Calculated properties

OH-terminated α-quartz SiO$_2$(0001) (geminal silanols, 9.7 OH/nm²), etch step (*O)2SiCl2 + HCl(g) → (*O)SiCl3 + *OH (HCl breaking the Si-O back bond), 1.44 nm² cell
functional: HSE06-D3(BJ)//r2SCAN+rVV10
calculated band gap of the thin slab before the reaction step, including surface states: 7.43 eV
position of the slab's highest filled level prior to reaction, with the vacuum level set to zero: -9.07 eV
lowest unoccupied level of the slab relative to the vacuum level before reaction: -1.65 eV
calculated band gap of the thin slab with adsorbed products, including surface states: 7.28 eV

Si$_2$N$_2$O-on-silicon system with (001) substrate orientation, N vacancy (charge 0; spin moment 1 μB; 2.7 Å into the amorphous Si2N2O from the interface; nearest its centre are O at 0.7 Å, Si at 1.9 Å and Si at 2.1 Å) in a stack
functional: PBEsol on HSE06 geometries
remark: atoms' shifts narrowly missed their lab check; one small model of the interface; atoms move off their sites
defect-induced initial-state N 1s core-level shift for one atom 2.8 Å from the defect center: -0.13 eV
defect-induced initial-state Si 2p core-level shift for one atom 2.9 Å from the defect center: -0.25 eV
defect-induced initial-state N 1s core-level shift for one atom 2.9 Å from the defect center: -0.12 eV
defect-induced initial-state N 1s core-level shift for one atom 3.1 Å from the defect center: -0.09 eV
defect-induced initial-state O 1s core-level shift for one atom 3.1 Å from the defect center: -0.23 eV
defect-induced initial-state N 1s core-level shift for one atom 3.2 Å from the defect center: -0.26 eV

non-crystalline Ga-Zn oxide of metal composition Ga:Zn = 2:1, Ga atom (bonded to 4 O; 3.67 Å from the defect) at an O vacancy (charge 0; the missing O was bonded to 2 Ga and 1 Zn; nearest metals Ga at 1.5 Å, Ga at 1.7 Å, Zn at 2.6 Å, Zn at 3.2 Å and Ga at 3.6 Å)
functional: DFT (r2SCAN)
remark: not checked against measurements; a learned potential made the glass; with the core hole its sign may differ
Ga 1s binding energy shift in the initial-state approximation, relative to the Ga mean in the pristine film: 0.31 eV
ΔE$_B$(Ga 1s, initial state) with respect to the same site in the defect-free cell: 0.02 eV

the aqueous cleavage of the Si-N bond of SiF3-NHSiH3 (a cluster model of silicon nitride) by OH⁻, 2 further explicit waters, etchant at 1 mol/L, associative path
functional: ωB97M-V/SMD//B3LYP-D4
remark: this method missed its lab check; in ωB97M-V/SMD it lies below a neighboring minimum, so is no barrier from that side
Gibbs energy ΔG at 25 °C of transition state 3 (silicon–nitrogen bond cleavage accompanied by hydrogen transfer) referenced to infinitely separated reactants: -28.6 kJ/mol

I in place of one Ni atom 1.7 Å below the ferromagnetic Ni(100) surface
functional: rev-vdW-DF2
remark: a host atom moved far off its site; metastable, as the impurity lies over 1 eV lower away from the site
h_I above the clean-surface top atomic plane: -1.28 Å
off-center displacement of I: 0.41 Å
d$_{min}$(I–Ni): 2.45 Å
q$_{Bader}$(I): 0.12 e
shift in the total slab moment: -2.5 μB
max. host atom displacement: 1.42 Å

amorphous In-Ga-Zn oxide (In:Ga:Zn = 2:1:3), O atom (neighbours Zn at 1.94 Å (which has 4 O), Ga at 1.99 Å (5 O), Zn at 2.16 Å (5 O), In at 2.27 Å (6 O)), defect-free, quenched sample 6, 1 eV broadening, energy scale calibrated to ZnO's measured peak
functional: r2SCAN with half a core hole
remark: not checked against measurements; a learned potential made the glass
O K-edge absorption cross section at the 1st of 2 peaks: 1.00 Mb
oxygen K-edge photoabsorption cross section at peak 2 of 2: 1.12 Mb

cubic SrTiO$_3$ (Pm-3m) doped with Si on 12.5% of the Ti sites (2.1×10²¹ cm⁻³), periodic array of neutral dopants, at the undoped r2SCAN lattice, site symmetry m-3m
functional: DFT (r2SCAN)
remark: not checked against measurements
avg. NN bond length at the Si atom: 1.853 Å
off-centre displacement of silicon: 0.00 Å
mean nearest-neighbour distance at the substitution site in the pristine host: 1.953 Å

thermal ALD of NiAl on Al/Ni-terminated NiAl(110) from Ni(iPr-amd)2, then Al(CH3CH(CH2)CH3)3, doses: 10 Pa for 2 s then 100 Pa for 10 s, with 5 s purges, iPr-amd: N,N'-diisopropylacetamidinate
functional: a mean-field microkinetic model on rev-vdW-DF2 (worse than guessing on published processes)
remark: this model missed its lab check; the precursor already loosens a ligand as it lands; the model has no sink for the precursor's carbon, so any that stays limits growth; the cycles deposit an excess of the co-reactant's metal, with solid C favoured; the co-reactant alone keeps depositing its own metal
net Al GPC at 300 °C: 7.5 atoms/nm²
net Ni GPC at 300 °C: 0.00 atoms/nm²
net Al GPC at 400 °C: 270 atoms/nm²
net Ni GPC at 400 °C: 0.00 atoms/nm²

the transition state of the gas-phase ligand exchange Ta((CH3)3CN)(N(CH3)2)3 + SiH2Cl2 → Ta((CH3)3CN)(N(CH3)2)2Cl + SiH2ClN(CH3)2, singlet path, step 2 of 2
functional: ωB97X-D3(BJ)
silicon–nitrogen distance for the bond that the reaction forms: 1.90 Å
Mayer bond order (MBO) of the Si–N bond created during the reaction: 0.72

bare (111)-oriented iridium surface, surface Ir atom (bonded to 9 Ir, and to N and Ti of the adsorbate; 0.2 Å above the adsorbate-free surface's top heavy atom; one of 2 alike) beside the adsorbed product of the step Ti(NMe2)4 → Ti(NMe2)3* + NMe2*, coverage 0.98 per nm²
functional: PBEsol ΔSCF on r2SCAN+rVV10 geometries
remark: its lab check passed, but had no case like this; the product may have lower forms
Ir 4f7/2 binding energy (referenced to the Fermi level, calibrated to one measured line): 60.71 eV
Ir 4f7/2 BE shift from the substrate signal: -0.10 eV

CH$_2$C(O)CHC(C)O* dissociation into CH$_2$C(O)CHCO* and C* on Rh(100)
functional: rev-vdW-DF2
remark: not checked against measurements
reaction energy at infinite separation of the adsorbed species: -1.03 eV

O out-diffusion at the N-terminated ε-TaN(10$\bar{1}$1) surface, the most weakly bound atom of an adsorbed layer of 9.5 O atoms/nm² (8 per cell), with the others left on the surface, from its most stable site 2.15 to 4.3 Å deep to that up to 2.15 Å deep
functional: r2SCAN+rVV10 on rescaled rev-vdW-DF2 geometries
remark: not checked against measurements; the layer reconstructs the surface, and other reconstructions may be lower; a whole plane shifted sideways, so it may depend on the slab's size; metastable, as a structure with a displaced host atom lies lower; the saddle leads to a state with a displaced host atom; not the effective barrier, as the route passes a lower minimum that would trap the atom
saddle-point energy relative to the initial site, ZPE not included: 1.20 eV